Calculations on the point defect Yᵢ in Al₂Y (space group Fd-3m) (lowest-energy non-dumbbell interstitial found, in an open site) with PBEsol + dilute-defect thermodynamics with r2SCAN vibrations (remark: not checked against measurements) yield a log₁₀ of the thermal-equilibrium defect concentration per lattice site at 400 °C at exact stoichiometry of -39.0, a lg c_d at thermal equilibrium, 400 °C, +0.2 at.% Al off stoichiometry, c_d per lattice site of -44.6 and a lg c_d at thermal equilibrium, 400 °C, +0.2 at.% Y off stoichiometry, c_d per lattice site of -33.3. With r2SCAN + dilute-defect thermodynamics with r2SCAN vibrations, we obtain for Si substituting for Ni and paired with an Ni self-interstitial in NiSi₂ (space group Fm-3m) (lowest-energy structure identified) (remark: not checked against measurements; which defect holds an off-stoichiometry is unsure) a log₁₀ of the thermal-equilibrium defect concentration per lattice site at 400 °C at exact stoichiometry of -22.5, a lg c_d at thermal equilibrium, 400 °C, +0.2 at.% Ni off stoichiometry, c_d per lattice site of -24.0 and a lg c_d at thermal equilibrium, 400 °C, +0.2 at.% Si off stoichiometry, c_d per lattice site of -21.4.